{"compound": "GaN(0001) surface precovered with 3/4 ML NH2 and 1/4 ML NH3 atop Ga, with 5.7 HF per nm² then adsorbed", "system": "reaction HF(g) → HF(surface, split or whole), 1.05 nm² cell", "method": "rev-vdW-DF2//r²SCAN+rVV10", "remark": "not checked against measurements; the polar slab has an unscreened field", "mean reaction energy between zero coverage and this coverage [eV]": -1.34, "average ΔE of reaction over the coverage range from 3.8 per nm² to the present coverage [eV]": -1.30}
{"compound": "clean Ru(10-10) surface after uptake of 2.2 I atoms/nm²", "system": "reaction I(g) → I(surface), 0.92 nm² cell", "method": "rev-vdW-DF2//r²SCAN+rVV10", "remark": "r2SCAN+rVV10 missed its lab check; r2SCAN+rVV10's magnetism here may be an artefact", "mean reaction energy between zero coverage and this coverage [eV]": -3.56}
{"compound": "clean Nb(110) surface after uptake of 13.0 Br atoms/nm²", "system": "reaction HBr(g) → Br(surface) + 1/2 H2(g), 0.92 nm² cell", "method": "RPBE//r²SCAN+rVV10", "remark": "r2SCAN+rVV10 missed its lab check; a rebuilt layer, which a real surface needn't reach", "mean reaction energy between zero coverage and this coverage [eV]": -1.22}
{"compound": "fluorinated anatase TiO2(001), with 4.7 terminal F per nm², after replacing 3.1 O per nm² by 2 F each", "system": "reaction O(surface) + F2(g) → 2 F(surface) + 1/2 O2(g), 1.28 nm² cell", "method": "RPBE//r²SCAN+rVV10", "remark": "not checked against measurements; a rebuilt layer, which a real surface needn't reach", "mean reaction energy between zero coverage and this coverage [eV]": -3.85}
{"compound": "initially bare ZrN(100) with 9.5 N per nm² removed and 3 F put in place of each", "system": "reaction N(surface) + 3/2 F2(g) → 3 F(surface) + 1/2 N2(g), 0.84 nm² cell", "method": "RPBE//r²SCAN+rVV10", "remark": "not checked against measurements; a rebuilt layer, which a real surface needn't reach; its electronic state is in doubt", "mean reaction energy between zero coverage and this coverage [eV]": -10.42}
{"compound": "Br-covered InP(110) at a coverage of 2.7 Br atoms/nm², starting from the clean surface", "system": "reaction HBr(g) → Br(surface) + 1/2 H2(g), 1.47 nm² cell", "method": "rev-vdW-DF2//r²SCAN+rVV10", "remark": "r2SCAN+rVV10 missed its lab check on metals; a rebuilt layer, which a real surface needn't reach", "mean reaction energy between zero coverage and this coverage [eV]": -1.21}
{"compound": "initially bare tetragonal SrTiO3(001), TiO2-ended, after replacing 0.8 O per nm² by 2 Br each", "system": "reaction O(surface) + Br2(g) → 2 Br(surface) + 1/2 O2(g), 1.21 nm² cell", "method": "HSE06//r²SCAN+rVV10", "remark": "not checked against measurements", "mean reaction energy between zero coverage and this coverage [eV]": -0.49}
{"compound": "originally adsorbate-free Si(111) in the (2×2) adatom/rest-atom reconstruction, with 2.6 Cl nm⁻² added by adsorption", "system": "reaction Cl(g) → Cl(surface), 1.53 nm² cell", "method": "RPBE//r²SCAN+rVV10", "remark": "r2SCAN+rVV10 missed its lab check on metals; a rebuilt layer, which a real surface needn't reach", "mean reaction energy between zero coverage and this coverage [eV]": -3.73}
{"compound": "O-covered GaAs(110) at a coverage of 17.7 O atoms/nm², starting from the clean surface", "system": "reaction H2O(g) → O(surface) + H2(g), 1.35 nm² cell", "method": "rev-vdW-DF2//r²SCAN+rVV10", "remark": "r2SCAN+rVV10 missed its lab check on metals; a rebuilt layer, which a real surface needn't reach", "mean reaction energy between zero coverage and this coverage [eV]": 0.04}
{"compound": "H-covered NbN(100) at a coverage of 10.3 H atoms/nm², starting from the clean surface", "system": "reaction H(g) → H(surface), 0.78 nm² cell", "method": "rev-vdW-DF2//r²SCAN+rVV10", "remark": "not checked against measurements; a rebuilt layer, which a real surface needn't reach", "mean reaction energy between zero coverage and this coverage [eV]": -2.49}
{"compound": "4H-SiC(000-1), with one H on each top C atom, after adsorbing 6.1 O per nm²", "system": "reaction O(g) → O(surface), 0.98 nm² cell", "method": "r²SCAN+rVV10", "remark": "this method missed its lab check on metals; a rebuilt layer, which a real surface needn't reach; on the hexagonally stacked one of this polytype's two terraces; this coverage is unstable against its neighbours, or a lower structure was missed", "mean reaction energy between zero coverage and this coverage [eV]": -5.22}
{"compound": "AlN(0001), with NH2 on three in four of the top Al atoms and NH3 on the rest, after adsorbing 2.0 HF per nm²", "system": "reaction HF(g) → HF(surface, split or whole), 1.00 nm² cell", "method": "rev-vdW-DF2//r²SCAN+rVV10", "remark": "not checked against measurements; the polar slab has an unscreened field", "mean reaction energy between zero coverage and this coverage [eV]": -1.76, "average ΔE of reaction over the coverage range from 1.0 per nm² to the present coverage [eV]": -1.72}